Calculated properties

formula & symmetry & system & functional & shear modulus [GPa] & modulus of elasticity [GPa] \\
\hline
sodium calcium scandium oxide NaCaScO3 & No. 12 & - & r2SCAN meta-GGA & 84.3 & 206 \\
intermetallic Gd2Ni & No. 140 & - & r2SCAN meta-GGA & 19 & 52 \\
HgAsO3 & No. 162 & - & r2SCAN+rVV10 & 24 & 66 \\
Al2K2Sb2O7 & No. 164 & - & r2SCAN+rVV10 & 28 & 72 \\
Na2B2S5 & C2/c & - & DFT (PBE) & 2.4 & 7 \\
HfOs2 & P63/mmc & - & r2SCAN meta-GGA & 98 & 263 \\
cesium silver tantalum sulfide Cs2AgTaS4 & No. 70 & - & r2SCAN+rVV10 & 8 & 20 \\
Tl2Ti(BO3)2 & R-3 & no spin & r2SCAN+rVV10 & 27.1 & 65.4 \\